With r2SCAN+DMFT at 600 K with a fixed double counting, paramagnetic, we obtain for Mn<sub>5</sub>Co<sub>3</sub> intermetallic (Cmmm) (double counting: fixed, kelvin: 600) a DMFT gap in the paramagnetic phase of 0.0 eV.
Calculations on Ba24Bi15O60(NO4) (R3m) with hybrid DFT (HSE06) yield a computed band-gap energy (incl. SOC) of 2.11 eV.
With DFT (r2SCAN), we obtain for the zinc gallium selenide Zn<sub>3</sub>Ga<sub>2</sub>Se<sub>6</sub> (R3) a modulus of elasticity in shear of 26 GPa and an E-modulus of 66 GPa.
With DFT (r2SCAN), we obtain for interstitial F in A15 Nb3Si (Pm-3n) an E<sub>b</sub> of one added F atom of 1.46 eV, an excess volume of the cell with one added F atom over the pristine cell of 14.0 Å³ and a change in total magnetization of the cell upon insertion of one F atom of 0.00 μ_B.
Calculations on La5ScIn6 (Immm) with DFT (r2SCAN) yield a ΔH<sub>f</sub> of -0.61 eV per atom.
Calculations on In<sub>31</sub>ZrTe<sub>16</sub>S<sub>32</sub> (Cm) with r2SCAN+rVV10 (remark: the magnetic order is undecided) yield a largest local moment of 0.36 μ_B, a saturation magnetisation μ_0M_s of 0.00 T and a FM stabilisation energy against the most favourable competing order of 0.0 meV per magnetic atom.
With DD-RSH-CAM with spin-orbit coupling, we obtain for the cesium magnesium tin telluride Cs<sub>2</sub>MgSnTe<sub>4</sub> (I-42m) a computed band-gap energy of 2.07 eV.
Calculations on a (100) slab of titanium gallium carbide Ti<sub>3</sub>GaC (Pm-3m) with DFT (PBEsol) yield an E<sub>surf</sub> of 2.08 J/m².
With a learned potential, on slabs that it relaxed and DFT didn't, we obtain for tetragonal spinel Mn<sub>3</sub>O<sub>4</sub> a mean surface energy γ of the equilibrium morphology (slabs relaxed by ML force field, not by DFT) of 1.29 J/m², an area fraction of the dominant facet family in the Wulff shape (MLIP-relaxed slabs, no DFT relaxation) of 29 %, a Wulff shape flatness (MLIP-relaxed slabs, no DFT relaxation) of 1.234, an elongation of the Wulff construction from slabs optimized with a machine learning interatomic potential but not with DFT of 1 and a Wulff shape sphericity (MLIP-relaxed slabs, no DFT relaxation) of 0.94.
With r2SCAN+rVV10, we obtain for the ruthenium gallium bismuth phosphide RuGa<sub>15</sub>Bi<sub>8</sub>P<sub>8</sub> (C2) a magnetic moment of 0.00 μB per atom.
With hybrid DFT (HSE06), we obtain for tetragonal AgInS<sub>2</sub> a ΔH<sub>f</sub> of -0.56 eV per atom.
With r2SCAN+rVV10, we obtain for Y<sub>6</sub>C<sub>2</sub>N (C2/m) a magnetic moment of 0.11 μB per atom.
With r2SCAN+U, we obtain for a (100)-oriented CaMg<sub>24</sub>Zn<sub>3</sub>Ni<sub>4</sub>O<sub>32</sub> surface (I4/mmm) an E<sub>surf</sub> of 1.04 J/m².
With r2SCAN+rVV10, we obtain for a neutral Se vacancy (V<sub>Se</sub>) in potassium zinc selenide K<sub>2</sub>ZnSe<sub>2</sub> (Ibam) a vacancy-induced change in total magnetic moment of 0.00 μ_B.
With DFT (r2SCAN), we obtain for a (011)-oriented LaCuTeS surface (P2<sub>1</sub>/c) an E<sub>surf</sub> of 0.56 J/m².
With DFT (r2SCAN), we obtain for a (111) slab of MoIr<sub>5</sub> intermetallic (Cmmm) an E<sub>surf</sub> of 3.07 J/m².
Calculations on Tl<sub>2</sub>PbSiTe<sub>4</sub> (I-42m) with r2SCAN+rVV10 yield a magnetic moment of 0.00 μB per atom.
With r2SCAN+U, we obtain for the titanium tungsten oxide Ti<sub>2</sub>WO<sub>6</sub> (P2<sub>1</sub>/c) a modulus of elasticity in shear of 104 GPa and an E-modulus of 272 GPa.
Calculations on Mo13Cr3 (Amm2) with DFT (r2SCAN) yield a ΔH<sub>f</sub> of 0.09 eV per atom.
Calculations on a (102) slab of NbAu intermetallic (P4/nmm) with DFT (r2SCAN) yield an E<sub>surf</sub> of 1.89 J/m².
Calculations on Ag<sub>2</sub>MgSiSe<sub>4</sub> (Pc) with hybrid DFT (HSE06) yield a computed band-gap energy of 2.32 eV.
With DFT (r2SCAN), we obtain for Ga<sub>3</sub>SeS<sub>3</sub> (I-43m) a computed band-gap energy of 0.00 eV.
With DFT (PBEsol), we obtain for RhAs (Pnma) a magnetic moment of 0.00 μB per atom.
With DFT (r2SCAN), we obtain for O at an interstitial site (O<sub>i</sub>) in Mn<sub>2</sub>Fe(CN)<sub>6</sub> (P-31m) an excess volume of the cell with one added O atom over the pristine cell of 12.3 Å³ and a change in total magnetization of the cell upon insertion of one O atom of 0.00 μ_B.
Calculations on a (10-2) slab of sodium indium fluoride Na<sub>3</sub>InF<sub>6</sub> (P2<sub>1</sub>/c) with r2SCAN+rVV10 (remark: about 1.1 eV more on a face of like energy) yield a semilocal EA of 2.00 eV and a semilocal IP of 8.20 eV.
With DFT (r2SCAN), we obtain for a neutral Sr vacancy (V<sub>Sr</sub>) in strontium silver phosphide SrAgP (P6<sub>3</sub>/mmc) a vacancy-induced change in total magnetic moment of 0.00 μ_B.
Calculations on Au<sub>2</sub>SbS<sub>2</sub> (C2/m) with hybrid DFT (HSE06) yield a computed direct band gap of 1.62 eV.
With r2SCAN+rVV10, we obtain for a (100)-oriented Sc<sub>2</sub>GeTe<sub>4</sub> surface (C2/m) a semilocal EA of 4.47 eV and a semilocal IP of 4.86 eV.
With DFT (r2SCAN), we obtain for the lutetium tantalum rhenium oxide Lu<sub>12</sub>Ta<sub>3</sub>ReO<sub>28</sub> (C2) a theoretical density of 9.73 g cm⁻³, an energy above the convex hull of competing phases of 19 meV/atom and a crystal binding energy relative to isolated atoms of 7.24 eV per atom.
Calculations on double perovskite Sr2AlTaO6 (Fm-3m) with the study of doping limits (r2SCAN, against HSE06's band edges) yield an n-type dopability limit below the conduction-band minimum (CBM) of 0.64 eV, a p-type dopability limit above the valence band edge of 0.87 eV and a lesser of the p-type doping limit above E<sub>V</sub> and the n-type doping limit below E<sub>C</sub> of 0.64 eV.
Measurements on NbO2 (I41/a) find a bulk modulus of 235 GPa. With DFT (r2SCAN), we obtain for rutile NbO2 (P42/mnm) a compression modulus of 254 GPa.
Calculations on the barium iridium oxide Ba<sub>2</sub>IrO<sub>4</sub> (I4/mmm) with DFT (r2SCAN) yield a volume per atom of 15.4 Å³ per atom.